Compound & System & Method & Remark & Relative change in ideal tensile strength versus bulk loaded along the same direction in the primitive cell [%] \\
\hline
(0001) twin boundary in WC-type TaN & uniaxial strain normal to the GB at 0 K (transverse lattice clamped), 16-site bicrystal supercell, 2.9 Å minimum lateral extent, 11 Å between boundaries & PBEsol & not checked against measurements & -24.3 \\
pure Cu (fcc) Σ9 (221)[1-10] symmetric tilt boundary & uniaxial strain normal to the GB at 0 K (transverse lattice clamped), 40-site bicrystal supercell, 2.5 Å minimum lateral extent, 12 Å between boundaries & PBEsol & not checked against measurements & -32.2 \\